{"formula": "In2CuLa(110) slab", "sg": "Cmcm, no. 63", "case": "8.3 Å thin film", "xc": "r²SCAN+SOC", "calculated energy band gap [eV]": 0.00}
{"formula": "FeHf4(100) slab", "sg": "I4/m, no. 87", "case": "11.5 Å thin film", "xc": "PET-OMat-S (machine-learned potential)", "surface formation energy [J/m²]": 1.67}
{"formula": "beta-TeI", "sg": "C2/m, no. 12", "case": "sheet, N = 2 layers", "xc": "HSE06+D3(BJ)", "calculated lowest direct bandgap [eV]": 1.612, "hole effective mass (harmonic mean over directions) [mₑ]": 1.106, "experiment": "bulk TeI (α, P-1): band gap = 1.3 eV (single crystal, electrical conductivity vs temperature)"}
{"formula": "Ni4Co5", "sg": "I4/mmm, no. 139", "xc": "BEEF-vdW", "average DOS within approximately ±0.4 eV of the Fermi level [states/eV per atom]": 1.063, "spin polarisation of the electronic states near the Fermi level [%]": -66.84, "highest spin magnetic moment among all atomic sites [μB]": 1.660}
{"formula": "NbHf4N4", "sg": "I4/m, no. 87", "case": "neutral Hf-on-Nb antisite (Hf_Nb), simulation box of 36 atoms", "xc": "r²SCAN+SOC", "average DOS within approximately ±0.4 eV of the Fermi level [states/eV per atom]": 0.315}
{"formula": "ZnNiCoTi(100) slab", "sg": "I-4m2, no. 119", "case": "7.7 Å thin film", "xc": "vdW-DF-C09", "work function φ [eV]": 4.00}
{"formula": "Al8CuRh2", "sg": "C2/m, no. 12", "case": "Si replacing Al (Si_Al) (13-fold site), 1 out of 24", "xc": "r2SCAN", "lattice constant a [Å]": 6.922, "b lattice parameter [Å]": 13.59, "length of lattice vector c [Å]": 4.699, "mean distance between the dopant and its 13 nearest neighbours [Å]": 2.830, "per-atom volume change ΔV/V0 [%]": -0.433}
{"formula": "Zn2Pd3Nb", "sg": "P4/mmm, no. 123", "xc": "PBEsol", "calculated energy band gap [eV]": 0.00}